Calculated properties

When the reaction MoO2Cl2 → MoO2Cl* + Cl* (dissociative adsorption) on unpassivated Pt(111) surface (1.07 nm² cell) is calculated with rev-vdW-DF2//r2SCAN+rVV10 (remark: not checked against measurements; its electronic state is in doubt), the E(product) − E(separated reactants) is -1.08 eV and the energy of reaction from isolated reactants to product, at the best site identified is -1.35 eV.
When a C dangling bond (backed by three Si) near the interface of SiO2 on the polar faces of 4H-SiC (0.8 Å into the 4H-SiC from interface 2, the C face, (000-1), of 4H-SiC against SiO2, total charge 0, reaction: C• + H2 → C-H + H) is calculated with LC-ωPBE (remark: one path at one site in one model; the same calculation in HSE06 missed its lab check), the relative energy of the initial state (zero: separated neutral dangling bond and H2 gas molecule) is 0.06 eV, the E_TS relative to neutral DB + H2(g) is 0.80 eV, the final-state energy, E_FS, with the bare neutral dangling bond and H2 in the gas phase as the energy zero is 0.06 eV and the E(separated products) − E(separated reactants) is 0.02 eV.
When an adatom of O on free-standing monolayer PdS2 (pentagonal) is calculated with r2SCAN+rVV10 (remark: not checked against measurements), the E_form (neutral, from O2 gas) is -1.07 eV.
When conversion of the ring species cyclo[C(CC)CCC(CH2)CHCH]* to cyclo[C(CC)CCC(CH)CHCH]* with release of H* onto Ru(10-15) is calculated with r2SCAN+rVV10//rev-vdW-DF2 (remark: the same calculation in rev-vdW-DF2 missed its lab check), the activation energy from the adsorbed reactant is 0.80 eV.
When cleavage of nitrogen from surface-bound CCN, with C2 and N both staying adsorbed, on RuAl(100) terminated by aluminum is calculated with rev-vdW-DF2 (remark: a much lower path may exist), the carbon-nitrogen distance in the activated complex (bond being broken) is 1.82 Å, the imaginary frequency of the transition state (magnitude, rigid slab) is 412 cm^-1, the net Bader charge of the adsorbate at the transition state is -3.51 e and the ZPVE correction to the forward barrier height is -0.09 eV.
We ran ωB97M-V//r2SCAN+rVV10 on the reaction O-H* + MoO2Cl2 → O-MoO2Cl* + HCl at a full inhibitor layer of CF3COOH (bound by CF3COOH + OH* → C2O2F3* + H2O; 3.6 per nm²), less one molecule per cell, on OH-terminated amorphous Al2O3 (7.2 OH nm⁻²) (1.11 nm² cell) (remark: not checked against measurements; one patch of a glass that a learned potential made; the slab has a lower form) and found that its E_TS relative to the separated reactants is -0.37 eV, its activation barrier relative to the adsorbed state is 0.76 eV, its reaction energy from the separated reactants to the adsorbed products is -0.85 eV and its ΔE_rxn (separated reactants → separated products) is -0.41 eV.
When a pair of neutral Mg and Rb atoms in vacuum (lowest electronic state found, spin-unrestricted) is calculated with scalar-relativistic ωB97M-V (remark: unlike r2SCAN's), the net number of unpaired electrons at 0.7 Å is 1.
We ran harmonic transition-state theory on rev-vdW-DF2 on the decomposition of surface-bound CH2C(C)OH to surface-bound CHC(C)OH and hydrogen adatom on Ir(211) (remark: this method missed its lab check on barriers) and found that its log10 of the forward rate constant in s⁻¹ at 200 °C is 13.0, its log10 of the forward rate constant in s⁻¹ at 300 °C is 13.1, its log10 of the forward rate constant in s⁻¹ at 400 °C is 13.1 and its log10 of the site-normalized backward rate constant in s⁻¹ at unit coverages, 300 °C is 5.0.
We ran PBEsol + harmonic transition-state theory on rescaled r2SCAN geometries and vibrations on interstitial boron diffusion in Al2Cu in I4/mcm (in the fastest direction, along [001], under 1 bar each of B2H6 and H2, as if the solution stayed dilute and no compound formed) (remark: not checked against measurements; beyond the dilute limit, so only a formal value) and found that its log₁₀ of the permeability Φ (atoms m⁻¹ s⁻¹) at 800 °C is 21.5.
When Li-substituted wurtzite Zn0.67Mg0.33O, 8.33% on cation sites, with 4.17% of O sites vacant to compensate (stress-free, one quasi-random Zn28Mg16Li4O46 cell) is calculated with r2SCAN meta-GGA (remark: the same calculation in r2SCAN+rVV10 missed its lab check), the ion-clamped dielectric constant perpendicular to c is 3.48 and the ε_∞ parallel to c is 3.55.
We ran LAK on r2SCAN geometries on a Zn atom (neighbours O at 2.01, 2.03, 2.06 and 2.07 Å; H at 1.92 Å; nearest metal In at 3.19 Å; 1.92 Å from the defect) at an O vacancy holding one H (charge 0; as H on metal; the missing O was bonded to 1 In, 1 Ga and 1 Zn; nearest metals In at 1.9 Å, Zn at 2.1 Å, Ga at 2.3 Å, In at 3.3 Å and In at 3.4 Å) in amorphous In-Ga-Zn-O (In:Ga:Zn = 2:3:1) (remark: not checked against measurements; a learned potential made the glass; it may ionize in a larger cell; the isotropic part lacks core polarization; this form is never the stable one in HSE06) and found that its isotropic part of the ⁶⁷Zn hyperfine interaction is 20.9 MHz, its ⁶⁷Zn hyperfine tensor eigenvalue closest to zero is 18.0 MHz, its ⁶⁷Zn HFC tensor principal value of intermediate magnitude is 19.5 MHz and its zinc-67 principal hyperfine parameter A of largest magnitude is 25.3 MHz.
When a Zn atom (bonded to 4 O at 1.92 to 2.06 Å) in amorphous In-Ga-Zn-O (In:Ga:Zn = 5:1:6) (defect-free, quenched sample 3) is calculated with r2SCAN with semicore states (remark: such values missed their lab check; a learned potential made the glass), the QCC C_Q for Zn-67 is 24.8 MHz.
When ruthenium incorporated on the indium sublattice in wurtzite InN in P63mc is calculated with DD-RSH-CAM (remark: this charge state isn't settled), the shortest Ru–N bond length, q = +3 is 1.86 Å, the Ru displacement from the ideal lattice site, charge state +3 is 0.01 Å, the shortest Ru–N bond length, q = +2 is 1.90 Å and the Ru displacement from the ideal lattice site, charge state +2 is 0.03 Å.
When cleavage of the Si–O bond in Si(OSiH3)2(CH3)-OSiH3, a molecular model of low-k organosilicate glass, by the H2PO4⁻ ion in water (3 further explicit waters, etchant at 1 mol/L, associative path) is calculated with ωB97M-V/SMD//B3LYP-D4 (remark: this method missed its lab check), the electronic energy change on forming the reactant complex from the isolated reactants is -38.0 kJ mol⁻¹, the electronic energy of the first transition state (Si-O bond formation) relative to the separated reactants is -8.4 kJ mol⁻¹, the electronic energy of INT (adduct) relative to infinitely separated reactants is -15.8 kJ mol⁻¹, the electronic energy ΔE_el of the second TS (H transfer with rupture of the Si–O bond) referenced to the infinitely separated reactants is 10.2 kJ mol⁻¹ and the electronic energy of the post-reactive complex measured from the reactants at infinite separation is -41.7 kJ mol⁻¹.
We ran binary-encounter-Bethe (BEB) theory on Hartree-Fock orbitals with an ωB97M-V threshold on gaseous Ir(PF3)2 (name: bis(trifluorophosphine)iridium) (remark: not checked against measurements; Hartree-Fock's electronic state may differ from DFT's) and found that its total EI cross section (10 eV) is 0.210 Å², its total EI cross section (12 eV) is 0.805 Å², its total EI cross section (15 eV) is 2.01 Å², its total EI cross section (20 eV) is 4.02 Å², its total EI cross section (30 eV) is 8.58 Å² and its total EI cross section (50 eV) is 13.3 Å².
When a fluorine interstitial in m-HfO2 (net spin 1 μB at charge 0 and 0 μB at charge -1, in a metastable form at charge 0) is calculated with HSE06 hybrid DFT (remark: from an extrapolated curve; such barriers missed their lab check, and real ones can be far lower), the Marcus electron-capture barrier, q = 0 is 1.43 eV.